According to DFT-PBEsol, a (11-20)-oriented surface of KCrSeTe (No. 160) (slab thickness = 7.9 Å) has a net spin moment of 0.75 μB/atom.

According to DFT (r2SCAN), a neutral Sb-on-Ti antisite in Zr3TiSb2As2 (P3m1) (32-atom cell) has an average outward breathing displacement of the defect's nearest neighbours of 0.116 Å and a maximum atomic displacement in the host lattice of 0.228 Å.

At the MS2 level, In3GaAl2As2Sb4 (No. 1) (remark: doubtful: it includes the strain energy of another functional's geometry) shows a formation energy referenced to the Cm phases of Ga2AlAsSb2 and In2AlAsSb2 of -0.132 meV atom⁻¹.

According to rev-vdW-DF2, Ga2AlTe3 (C2/m) has a ΔHf of -0.35 eV/atom.

According to DFT-PBEsol, W2Al5 (No. 127) has a mean atomic volume of 16.1 Å³/atom.

According to DFT (r2SCAN), Ni4GeSi3 (No. 36) has an a-axis length of 6.700 Å, a b of 11.26 Å and a c-axis lattice parameter of 5.196 Å.

According to PBEsol+SOC, CsNiC2N2Br (No. 139) has a net spin moment of 0.14 μB/atom.

At the SevenNet-0 (machine-learned potential) level, La6Sn3O2 (No. 139) shows an elastic tensor component C44 of 14.68 GPa, a Hill-averaged Poisson ratio of 0.353, a longitudinal acoustic velocity (polycrystalline average) of 3.575 km/s, a vt (polycrystal) of 1.703 km/s and a Debye temperature from elastic wave velocities of 185.0 K.

At the DFT-PBEsol level, Mn5Fe3Co4Sn2Si2 (No. 121) shows a calculated band gap of 0.00 eV.

At the GAM level, Cd3Zn3Se5Te (No. 156) shows a calculated widest band gap in the vicinity of the Fermi level of 0.357 eV and a calculated occupied-unoccupied gap of 0.357 eV.

According to SevenNet-l3i5 (machine-learned potential), V12Al3Sn (No. 202) has a mean atomic volume of 14.4 Å³/atom.

At the hybrid DFT (HSE06) level, Sb substituting for Ge (site 2 of 3) in Ti3Nb3Ge4 (C2) (1 in 12) shows a ΔE_sub of 1.30 eV.